Simulation summary

In2Ga2AlSb5 [F222] was studied in PET-OMAD-S (machine-learned potential), where its energy relative to the C2 ordering equals -1.447 meV/atom. Within MACE-MPA-0 (machine-learned potential), ordered TiSi0.5Ge1.5 [#21] is found to have an energy relative to the C2 ordering of -0.174 meV/atom. Within PET-MAD-S 1.6 (machine-learned potential), Nb4AsP3 [Cc] (Cc order with 38% unlike pairs) is found to have an energy relative to the C2 ordering of -5.753 meV/atom. ordered AgInSe0.5Te1.5 [#6] (ordering with Pm symmetry, 58% of pairs unlike) was studied in r2SCAN+rVV10 (remark: doubtful: it includes the strain energy of another functional's geometry), where its energy relative to the C2 ordering equals 35.15 meV/atom. Within DFT (r2SCAN), ordered CdSnAs0.5P1.5 [#42] is found to have an energy relative to the C2 ordering of 24.61 meV/atom. Ga2Al2NP3 [#6] was studied in PBEsol+D3 (remark: doubtful: it includes the strain energy of another functional's geometry), where its energy relative to the C2 ordering equals 1.188 meV/atom. Within DFT (r2SCAN), Sc3InGa2N6 [#15] is found to have an energy relative to the C2 ordering of -5.775 meV/atom. Within DFT-PBEsol, ScInSi2O7 [#12] is found to have an energy relative to the C2 ordering of -1.729 meV/atom. ordered Ta0.5Nb0.5P [#7] (ordering with Pc symmetry, 75% of pairs unlike) was studied in DFT (LDA) (remark: doubtful: it includes the strain energy of another functional's geometry), where its energy relative to the C2 ordering equals -0.071 meV/atom. Within DFT-PBEsol, ordered LiTa0.5Nb0.5O3 [#12] is found to have an energy relative to the C2 ordering of -0.615 meV/atom. Within hybrid DFT (HSE06), Nb3AsP2 [#43] (remark: doubtful: it includes the strain energy of another functional's geometry) is found to have an energy relative to the C2 ordering of 4.770 meV/atom. Within MACE-MPA-0 (machine-learned potential), SnGeTe2 [C2/m] (R-3m order) is found to have an energy relative to the C2 ordering of -1.127 meV/atom.